Calculated properties

- N vacancy with added Cl near the interface of SiO2 on the polar faces of GaN, 1.3 Å deep in GaN, interface 1, Ga-face (0001) GaN/SiO2: r²SCAN (remark: one site in one model; the defect moves or rebonds away from this site; includes a wider rearrangement of the stack; not checked against measurements) detachment energy of chlorine as a free atom, with the charge state staying at 0 2.18 eV, binding energy relative to an isolated Cl atom with the Fermi level at the conduction band minimum of GaN (positive = bound) 2.18 eV
- Rh(100) + 7.0 H/nm² (adsorbed on the bare surface), reaction 1/2 H2(g) → H(surface), 1.15 nm² slab cell: r2SCAN+rVV10 (remark: this method missed its lab check; its electronic state is in doubt) integral reaction energy at this coverage, averaged from zero coverage -0.64 eV, mean energy change of the reaction on going from 3.5 nm⁻² to this coverage -0.64 eV
- (100)-oriented Si0.5Ge0.5 with a 2×1 surface whose dimer atoms each carry one H, etch step (*Ge)2(*SiH)Ge• + FNO(g) → (*Ge)2(*SiH)GeF + NO(g) (the dangling bond taking F from FNO), A_cell = 1.22 nm²: r2SCAN+rVV10 (remark: one random arrangement of the alloy; the adsorbed state has already changed a bond) ΔZPE for reactant adsorption 0 eV
- a-InGaO (In:Ga = 3:1), O atom (bonded to 2 In and 1 Ga; 3.47 Å from the defect) at an O vacancy (charge 0; the missing O was bonded to 3 In; nearest metals In at 1.6 Å, In at 1.8 Å, In at 2.3 Å, Ga at 3.6 Å and In at 3.8 Å): r²SCAN (remark: not checked against measurements; a learned potential made the glass; with the core hole its sign may differ) O 1s binding energy shift in the initial-state approximation, relative to the O mean in the pristine film -0.08 eV, initial-state chemical shift of the O 1s XPS binding energy from the same atom's defect-free value 0.05 eV
- HfO2 (P2_1/c, monoclinic), cleavage along a (-111) plane decorated with H interstitials, baddeleyite (monoclinic), a < b < c, β = 100°, 4.57 H/nm² (2 per primitive surface cell), charge-neutral cell, cleaved between planes 0.67 Å apart, O-terminated on both faces: r²SCAN tensile stress across the cleavage plane when rigidly opened by 0.25 Å 23.3 GPa, tensile stress across the cleavage plane when rigidly opened by 0.39 Å 25.5 GPa, tensile stress across the cleavage plane when rigidly opened by 0.45 Å 25.4 GPa, tensile stress across the cleavage plane when rigidly opened by 0.65 Å 22.5 GPa, tensile stress across the cleavage plane when rigidly opened by 0.9 Å 17.2 GPa, tensile stress across the cleavage plane when rigidly opened by 1.4 Å 8.94 GPa
- gas-phase oxidative addition CuCp + CH4 → CuH(CH3)Cp: PW6B95-D3(BJ) on a saddle from the learned potential OrbMol-v2 (remark: not checked against measurements; DFT didn't confirm this saddle) triplet transition-state electronic energy versus separated reactants 301.6 kJ/mol
- bare Ru(0001), reaction WF6 → WF5* + F* (dissociative adsorption), 1.01 nm² cell: RPBE//r2SCAN+rVV10 (remark: r2SCAN+rVV10 missed its lab check on barriers; a higher saddle may lie on the way; the saddle covers only a later part of the step; the saddle covers only part of the step) barrier for the reverse reaction 0.26 eV
- amorphous In-Ga oxide (In:Ga = 1:1), O atom (bonded to 2 In and 1 Ga; 3.80 Å from the defect) at an O vacancy (charge 0; the missing O was bonded to 2 In and 2 Ga; nearest metals Ga at 1.3 Å, In at 1.9 Å, In at 2.2 Å, Ga at 2.6 Å and Ga at 3.6 Å): r²SCAN (remark: not checked against measurements; a learned potential made the glass; with the core hole its sign may differ) O 1s binding energy shift in the initial-state approximation, relative to the O mean in the pristine film -0.81 eV, initial-state chemical shift of the O 1s XPS binding energy from the same atom's defect-free value -0.07 eV
- Nb4N3 (I4/mmm, tetragonal), titanium impurity atoms dissolved, Δμ_i ≤ 0 and vacancy E_f ≥ 0 as the only bounds on the rich limits, no limits from other compounds: RPBE on r2SCAN geometries (remark: not checked against measurements) Q_int (equilibrium, Nb-rich, from the most stable site) 8.47 eV, Q_int (equilibrium, N-rich, from the most stable site) 9.84 eV
- atomic Cl adsorbed on Co/Si-terminated CoSi(100) precovered with 3.4 CH2CHCH2 per nm², 1.17 nm² cell: rev-vdW-DF2 (remark: this method missed its lab check on clean surfaces) adsorption energy, with more negative values meaning stronger binding -3.41 eV, adsorption energy relative to that on the clean surface (positive = destabilized) 0.04 eV
- adsorbate-free Mo(110), band of the C-C stretch of CH bonded to two C and Ru (mixed with the bend of CH bonded to two C and Ru; the higher in wavenumber of 2 such; 2 modes per cell) at the reacting site after the step RuCp2 → Ru(C5H5)* + C5H5*, 1.1 nm² per periodic cell: r2SCAN+rVV10 (remark: such values missed their lab check in r2SCAN+rVV10; the product may have lower forms) position of the band's lowest-lying mode in the harmonic approximation 1368 cm-1, ω_harm (highest mode of the band) 1373 cm-1
- bare Al(111) substrate, ordered monolayer of the phosphonic acid C8H19O3P (R-PO(OH)2 → RPO3H* + ½ H2, R = octyl), 3.63 molecules per square nanometre, with 1 in the computational cell: rev-vdW-DF2 n(gauche) for the tail bonds 0 per cell, average number of bonds anchoring the adsorbate to the surface 2 per molecule, mean O_ads–Al_surf bond length 1.95 Å
- gas-phase dissociative electron attachment e⁻ + P(NH2)(NHtBu)2 → P(NH2)(NHtBu) + NHtBu⁻: PBE0-D3(BJ)//ωB97X-D3(BJ) (remark: not checked against measurements) thermochemical threshold at 0 K 2.48 eV
- α-cristobalite SiO2(101) with 4.9 single silanols per nm², reaction Y-O-H* + Ti(OMe)4 → Y-O-Ti(OMe)3* + MeOH (next cycle's ligand exchange; following O-H* + YCp3 → O-Y(C5H5)2* + CpH and then O-Y(C5H5)2* + H2O → O-Y(C5H5)(OH)* + CpH and then O-Y(C5H5)(OH)* + H2O → O-Y(OH)2* + CpH; the grafted Y is bonded to three O and one OH of the surface), 1.63 nm² cell: rev-vdW-DF2//r2SCAN+rVV10 (remark: not checked against measurements; a surface group had already gained or lost an atom, unlike in the equation; the reference surface relaxed to a lower form; the starting fragment isn't quite the equation's) adsorption energy E_ads of the reactant (negative = exothermic) -2.11 eV, E_rxn (non-interacting reactants to non-interacting products) -0.96 eV, reaction energy from separated reactants to separated products at the most favorable site found -1.05 eV, E(adsorbed products before desorption) − E(separated reactants) -1.46 eV, desorption energy of the gaseous byproduct 0.50 eV
- OH-terminated a-InGaZnO4, reconstructed, with 6.9 Br/nm² substituted for OH, recoil ejection of ZnBr from the surface, kick along the outward normal to the group ZnBr as a whole with ligands that it shared with its neighbours, which has 2 Zn-O, 1 Zn-Br, 1 Br-In and 1 Br-Zn bonds to the surface and whose Zn lies 1.66 Å below the highest atom, 1.16 nm² cell at 0 K, one trajectory after a recoil of 4.775 eV, the departing fragment being the kicked atoms with any ligands that hung on them, less any that have broken away: r2SCAN molecular dynamics (remark: may be off, as the trajectory didn't conserve energy well; a learned potential made the glass) KE_⊥ of the departing fragment at 23.04 fs 3.92 eV, KE_⊥ of the departing fragment at 44.04 fs 2.88 eV, KE_⊥ of the departing fragment at 74.04 fs 2.06 eV, KE_⊥ of the departing fragment at 104.04 fs 1.64 eV, KE_⊥ of the departing fragment at 140.04 fs 1.35 eV, KE_⊥ of the departing fragment at 179.04 fs 1.38 eV
- hydroxylated α-Al2O3(0001) (5.1 nm⁻² terminal OH, 5.1 nm⁻² bridging OH), etch step *Al + *OH + HCl(g) + H2O(g) → *Al-Cl + H2O(g) + H2O(g) (HCl turning OH into H2O, with H2O as the proton's relay), A_cell = 1.37 nm²: r2SCAN+rVV10 (remark: the saddle covers only a later part of the step) zero-point correction to the activation barrier (from the start of the path) -0.03 eV, ΔZPE (separated reactants → TS) 0.21 eV
- amorphous In-Ga-Zn-O (In:Ga:Zn = 5:1:6), O atom (neighbours Zn at 1.90 Å (which has 3 O), Zn at 1.91 Å (3 O), Zn at 1.98 Å (5 O), In at 2.23 Å (5 O); 3.08 Å from the defect) at an O vacancy (charge +2; the missing O was bonded to 4 Zn; nearest metals Zn at 2.5 Å, Zn at 2.6 Å, Zn at 2.6 Å, Zn at 2.9 Å and Zn at 3.0 Å): HSE06 ΔSCF on r2SCAN geometries (remark: not checked against measurements; a learned potential made the glass; without the cell's charged background, about 0.2 eV higher per unit of positive charge) O 1s chemical shift in binding energy, referenced to the average of all O sites in the defect-free film 0.61 eV
- reaction Hf(cyclo[CCHCHCHCH])(Cp)* → Hf(Cp)* + cyclo[CCHCHCHCH]* on Si-terminated HfSi(210) (axes b < c < a): harmonic transition-state theory on RPBE//rev-vdW-DF2 log10 of the forward rate constant in s⁻¹ at 200 °C 4.5, log10 of the forward rate constant in s⁻¹ at 300 °C 5.9, log10 of the forward rate constant in s⁻¹ at 400 °C 6.9, base-10 logarithm of the per-site reverse rate constant in s⁻¹ at 300 °C and unit coverages 7.2
- pristine p(2×2)-reconstructed Ge(100) with buckled dimers, Cl atom (in Cl3Zr; bonded to Zr, and to Ge of the surface) of the adsorbed product of the step ZrCl4 → ZrCl3* + Cl*, coverage = 0.78/nm2: r2SCAN on r2SCAN+rVV10 geometries (remark: the product may have lower forms) ground-state Bader charge of Cl -0.60 e, Bader charge on core-ionised Cl, counting the hole's positive charge 0.01 e, Bader electrons gained by the adsorbate upon core-hole creation (overestimates the charge transfer) 0.35
- ligand dissociation Al(acac)* → Al* + acac* on the Al/Ru termination of RuAl(110), acac: acetylacetonate: rev-vdW-DF2 (remark: this method puts whole depositions too far uphill) ΔE of reaction with adsorbates at infinite separation 0.43 eV
- a-InZnO (In:Zn = 2:1), Zn atom (bonded to 5 O; to 4 O without the defect; 2.62 Å from the defect) at interstitial H (charge -1; as a hydroxyl; nearest metals Zn at 2.5 Å, Zn at 2.6 Å, In at 2.7 Å, In at 2.8 Å and In at 2.9 Å): HSE06 on r2SCAN geometries (remark: such values missed their lab check; a learned potential made the glass; metals trap two of the electrons, and in HSE06 such forms are almost never as stable as charge +1; includes a lasting rearrangement of the glass) ⁶⁷Zn quadrupolar coupling constant C_Q -33.9 MHz
- freestanding (0001)-oriented film of wurtzite GaN (P63mc, 6 cation layers thick), adsorption of NH2⁻ at the positive polar face and H⁺ at the opposite face, each at an areal density of 2 per 35 Å², 2×2 cell: r2SCAN+rVV10 (remark: not checked against measurements; unsure, as the film's gap is nearly or fully closed in r2SCAN+rVV10; includes the effect of the field from its faces' net charge) slab energy in excess of the bulk crystal and free NH3 at 0 K, divided by the total area of both surfaces 1.380 J/m2, ΔE vs. bulk WZ (P63mc) + free NH3 at 0 K 252.2 meV per cation, energy of reaction of the pristine film with NH3, per charge pair formed on its faces (negative if exothermic) -4.662 eV
- a-InGaO (In:Ga = 2:1), Ga atom (bonded to 5 O at 1.84 to 2.11 Å), sample 5, generated by quenching, no defect introduced: r²SCAN (remark: such values missed their lab check; a learned potential made the glass) ⁷¹Ga NMR quadrupolar coupling parameter C_Q 17.8 MHz, quadrupolar asymmetry parameter η_Q 0.53
- pristine (-111) facet of m-ZrO2, N atom (bonded to 2 C and Ti, and to Zr of the surface; one of 2 alike) of intact adsorbed Ti(NMe2)4, coverage = 0.75/nm2: r2SCAN ΔSCF on r2SCAN+rVV10 geometries (remark: its lab check passed, but had no case like this) N 1s binding energy (referenced to the vacuum level of the adsorbate-free surface, calibrated to one measured line) 402.63 eV